Calculated properties

r2SCAN+rVV10 gives nitrogen adatom on germanium (111) whose top-layer atoms each carry one chlorine atom (surface concentration 0.80E14 cm-2) (remark: a bond of the surface opens) a minimum N-Ge distance between adsorbate N and surface Ge of 1.88 Å.
r2SCAN+rVV10 gives NH2 on the clean rutile GeO2(110) surface (associative (non-dissociative) adsorption at 0.93 nm⁻²) a minimum N-Ge distance between adsorbate N and surface Ge of 1.99 Å and a largest change in nitrogen-hydrogen bond length on adsorption of -0.003 Å.